At the BEEF-vdW level, a neutral Rb-on-K antisite in RbK2IrH6 (Fm-3m) (30-atom cell, from the pure elements) (remark: doubtful: it includes the strain energy of another functional's geometry) shows a formation energy of 0.1 eV.
At the r²SCAN level, a neutral C_i center in Au1 Ca2 Pd3 Si4 (#115) (relative to the pure elements, supercell of 30 atoms) (remark: doubtful: it includes the strain energy of another functional's geometry) shows a formation energy of 1.9 eV.
According to r²SCAN, a neutral Ti_Al center in Al1 O1 Ti2 (#194) (relative to the pure elements, supercell of 32 atoms) has a formation energy of 0.2 eV.
According to r²SCAN, a neutral Se_Au center in Au1 La2 Li1 O2 Se2 (#115) (relative to the pure elements, supercell of 32 atoms) has a formation energy of 1.4 eV.
At the r2SCAN-L level, a neutral Vac_Zn center in Ag5 Mg1 Zn2 (#140) (relative to the pure elements, supercell of 32 atoms) (remark: doubtful: it includes the strain energy of another functional's geometry) shows a formation energy of 0.2 eV.
According to r2SCAN+rVV10, a neutral O_i center in calcite-type iron(III) borate (relative to the pure elements, supercell of 40 atoms) (remark: doubtful: it includes the strain energy of another functional's geometry) has a formation energy of 3.1 eV.
At the HSE level, a neutral B_i center in N2 O1 Zr6 (#58) (relative to the pure elements, supercell of 36 atoms) (remark: doubtful: it includes the strain energy of another functional's geometry) shows a formation energy of -0.7 eV.
According to HSE, a neutral Si_Al center in Al3 Cu1 Si2 Zr3 (#157) (relative to the pure elements, supercell of 54 atoms) (remark: doubtful: it includes the strain energy of another functional's geometry) has a formation energy of 0.7 eV.